Simulation summary

At the Boltzmann equation in r²SCAN level, huntite-type NdAl3(BO3)4 shows a relative coherence contribution to the lattice thermal conductivity at room temperature (BTE, r2SCAN) of 6 %, an average κL (r2SCAN, 300 K) of 10.0 W/m-K, a ratio of κL in the most conductive direction to that in the least conductive at room temperature (Boltzmann transport, r²SCAN) of 1.08, a lowest principal lattice thermal conductivity at room temperature from the phonon Boltzmann equation with r2SCAN force constants of 9.48 W/m-K and a mean relative phonon linewidth at room temperature (BTE, r2SCAN) of 1.0 %.
At the HSE06 level, orthorhombic ErPO4 (Cmcm, orthorhombic) (remark: 4f levels left out) shows a computed direct gap Eg^dir of 8.44 eV.